compound & space group & functional & remark & formation energy [eV per atom] \\
\hline
C$_{3}$LuY$_{3}$ & Cc & SevenNet-l3i5 (machine-learned potential) & - & -0.30 \\
Cu$_{3}$HgTe$_{4}$ & P$\bar{4}$3m & LDA & - & 0.02 \\
Y5As4Te & Immm & GGA-PBEsol & - & -1.58 \\
As$_{4}$S$_{3}$Se$_{2}$ & C2/c & LDA & doubtful: it includes the strain energy of another functional's geometry & -0.04 \\